Calculated properties

* insoluble anhydrite (CaSO4), (001) surface, film 10.5 angstroms in thickness: DFT (LDA) ionization potential 7.38 eV
* trigonal Sn2GeSeTe2 [P3m1, No. 156], (11-20) surface, film 6.5 angstroms in thickness: DFT-PBEsol ionization potential 4.73 eV
* orthorhombic SiGe [Pmma, No. 51], (001) surface, 5.6 Å slab, dangling bonds saturated with H: vdW-DF2 ionization potential 5.59 eV
* Cs2PtBr6, (110)-oriented slab, approximately 8 Å thick, indexed in the ordered unit cell, with I on the outermost Br sites: HSE06@PBE ionization potential 6.37 eV